DD-r2SCANH with spin-orbit coupling run on NaCdAlF₆ (space group Pnma) finished: excess of the least direct gap over the band gap by DD-r2SCANH = 0.04 eV
r2SCAN+rVV10 with HSE06 band edges run on layered hexagonal MgMoN₂(101̄2) grown on B1 MgO(100) finished: valence offset (film less substrate) = 3.42 eV, conduction offset (film less substrate) = -1.99 eV
r2SCAN+rVV10 with HSE06 band edges run on Co(0001)/SiO₂(0001) (quartz structure) interface finished: electron barrier = 3.07 eV
r2SCAN+rVV10 run on Co(0001)/HfN(001) (rock salt structure) interface finished: work of separation = 3.35 J/m², work of adhesion (at most twice the metal's surface energy) = 3.35 J/m², contact angle = 71.7 degrees, spacing = 2.20 Å